Computed values

Within r2SCAN, InIr2RhY3Zn2 [Amm2] is found to have a shear modulus of 36.6 GPa, a Young's modulus of 99.3 GPa, a Poisson ratio of 0.36, a density of 9.39 g/cm³, a hydrostatic bulk modulus of 116 GPa and a universal anisotropy index of 0.59.
F6NaPuTl [P-31c] was studied in r2SCAN, where its magnetisation equals 0.26 T.
Within r2SCAN, Ca5LaS6 [C2/m] is found to have a mean Bader basin volume (Ca) of 13.5 Å³, a mean Bader basin volume (La) of 21.5 Å³ and a mean Bader basin volume (S) of 32.2 Å³.
Ti4CuAg [P4/mmm] was studied in r2SCAN, where its interband ε2 (3 eV) equals 12 and its interband ε2 (5 eV) equals 6.1.
Within r2SCAN, HfPt2Zn [I4/mmm] is found to have a volume of 15.9 Å³ per atom.
Within r2SCAN, Bi2FeHf4 [I4/mcm] is found to have a resistivity times mean free path along worst axis of 52.6 ×10⁻¹⁶ Ω m² and a spin polarisation of current of 19 %.
CsO6RuTe [Imma] was studied in r2SCAN, where its mean Bader charge (Cs) equals 0.92 e, its mean Bader charge (Ru) equals 2.22 e, its mean Bader charge (Te) equals 3.46 e and its mean Bader charge (O) equals -1.10 e.
Within r2SCAN, Al4Ca3Si2 [C2/m] is found to have a volume of 23.3 Å³ per atom.
AsPSn2 [R-3m] was studied in r2SCAN, where its field gradient's asymmetry (P) equals 0.00.
Ge2Sn2Sr [P-3m1] was studied in r2SCAN, where its interband ε2 (3 eV) equals 18 and its interband ε2 (5 eV) equals 8.0.
Within r2SCAN, As2GeSeY4 [P2/m] is found to have a colour CIELAB (L*) of 66, a colour CIELAB (a*) of 0.00, a colour CIELAB (b*) of 1 and a colour CIELAB (C*) of 1.
Within r2SCAN, ZrFe2P2 [P-3m1] is found to have a volume of 14.8 Å³ per atom.